Simulation summary

crystal, space group, theory, mean atomic volume [Å³/atom]
Pb3SnS4, C2/m, PET-MAD-S 1.6 (machine-learned potential), 26.3